First-principles data

When a (100)-oriented surface of Na₂Ba₄Ca₃MgB₆N₁₂ (space group C2/m, no. 12) is calculated with r2SCAN, the IP is 3.11 eV.
We ran r²SCAN+rVV10 on a (001)-oriented surface of In₂WO₄ (space group C2, no. 5) and found that its IP is 5.04 eV.
When a (101̄0)-oriented surface of Mg₂Hf₃O₈ (space group P6₃mc, no. 186) is calculated with r2SCAN, the IP is 6.87 eV.
We ran r²SCAN+U+rVV10 on a (001)-oriented surface of TiO(SeO₄) (space group P4/n, no. 85) and found that its IP is 9.37 eV.
When the (0001) surface of PbPa2O6 (space group P-31m) is calculated with r²SCAN+rVV10, the IP is 6.01 eV.
We ran r²SCAN+rVV10 on a (111)-oriented surface of CsTcO₄ (space group Pbcn, no. 60) and found that its IP is 7.92 eV.
When a (001)-oriented surface of KCuTeO₅ (space group P2₁/m, no. 11) is calculated with r²SCAN+rVV10, the IP is 4.32 eV.
When a (0001)-oriented surface of trigonal Ge₂Sb₂Te₅ is calculated with r²SCAN+D4, the IP is 5.13 eV.